First-principles data

r²SCAN+rVV10 run on CrCp2 adsorbed on bare Cu(111), coverage 1.14 per nm², intact finished: shortest nonbonded distance from adsorbate H to surface Cu = 2.71 Å, largest change in Cr-C bond length on adsorption = 0.052 Å